With r²SCAN, we obtain for Sr3Cu2IrO9 (P-3m1) a cell volume per atom of 11.8 Å³/atom.
With r²SCAN, we obtain for Sc4C2SbS (P-6m2) a real dielectric function ε_1(633 nm) of 6.6 and an imaginary dielectric function ε_2(633 nm) of 9.9.
With r²SCAN+U+rVV10, we obtain for KSn2VF8 (P-1) an effective mass of electrons of 30.00 mₑ.
Calculations on Co2ZrSi (Cmcm) with r²SCAN yield a closest Co–Si contact distance of 2.33 Å and a closest Zr–Si contact distance of 2.75 Å.
With HSE06, we obtain for C6H16Br2GeP2 (C2/c) a calculated minimum direct band gap of 4.33 eV and a bandgap calculated with spin–orbit coupling (SOC) of 4.30 eV.
With r²SCAN, we obtain for Ag5VO4F2 (Amm2) an avg. Bader vol. (Ag) of 17.7 Å^3, an avg. Bader vol. (V) of 7.5 Å^3, an avg. Bader vol. (O) of 12.8 Å^3 and an avg. Bader vol. (F) of 12.3 Å^3.
With r²SCAN, we obtain for YTi2Co2 (I4/mmm) a first-neighbor distance r(Co–Co) of 2.24 Å, a closest Ti–Co contact distance of 2.46 Å and a closest Y–Co contact distance of 3.13 Å.
With r²SCAN, we obtain for Ag5Au6Bi (Immm) an Ag 4d projected DOS at the Fermi level (states/eV per Ag atom) of 0.047, an Au 5d projected DOS at the Fermi level (states/eV per Au atom) of 0.078, a Bi 6s projected DOS at the Fermi level (states/eV per Bi atom) of 0.026 and a Bi 6p projected DOS at the Fermi level (states/eV per Bi atom) of 0.67.
Calculations on CrPaCl6 (C2/m) with r²SCAN+U+rVV10 yield a size of the spin moment per chromium atom with spin-orbit interaction included of 3.44 Bohr magnetons, a size of the spin moment per protactinium atom with spin-orbit interaction included of 0.89 Bohr magnetons and a total spin magnetization with SOC of 4.93 μB per formula unit.
With r²SCAN, we obtain for Cs2Ru(NO)(C2O4)Cl3 (P-1) a cell volume per atom of 21.4 Å³/atom.
Calculations on Cu6Hg3Sb4S12 (R3) with r²SCAN yield a formation energy of -0.29 eV atom⁻¹.
With r²SCAN, we obtain for Ag2Se (Fm-3m) a per-atom electron population of the occupied Ag(4d) states of 9.9, a centroid of the occupied Ag 4d PDOS (E_F = 0) of -4.05 eV, a per-atom electron population of the occupied Se(4p) states of 4.9 and a centroid of the occupied Se 4p PDOS (E_F = 0) of -3.56 eV.
With r²SCAN, we obtain for V3C2 (P21/m) a N(E_F) of 0.66 per eV per atom.
With r²SCAN, we obtain for CaCrGe3 (P63/mmc) a real dielectric function ε_1(633 nm) of 16 and an imaginary dielectric function ε_2(633 nm) of 28.
With HSE06, we obtain for NaTlV2Cl8 (R-3) a calculated electronic band gap of 3.46 eV.
With r²SCAN, we obtain for PtAuIn (Pmc21) a reflectance at 450 nm of 38 %, a reflectance at 550 nm of 51 %, a reflectance at 633 nm of 59 % and a reflectance at 650 nm of 61 %.